Si(111) functionalized with CH3 at one per top Si atom, one impact of a neutral 25 eV Ar atom, normally incident, straight-line path 1.03 Å from one H at a height of 2.3 Å above the top and 1.30 Å from a second H at a height of 2.3 Å above the top, Ts = 0 K, depth positive into the host from its highest atom, negative above by r²SCAN molecular dynamics (remark: one trajectory, not a mean) => distance from the projectile to its nearest atom (at 41 fs) 2.49 Å, distance from the projectile to its nearest atom (at 49.2 fs) 2.45 Å, distance from the projectile to its nearest atom (at 84.9 fs) 2.42 Å, distance from the projectile to its nearest atom (at 110.8 fs) 1.97 Å, distance from the projectile to its nearest atom (at 135.3 fs) 2.38 Å, distance from the projectile to its nearest atom (at 294.5 fs) 2.35 Å